First-principles data

When SnY2S (I4_1/amd, no. 141) is calculated with GGA-PBEsol, the ΔE_f is -1.4 eV atom⁻¹.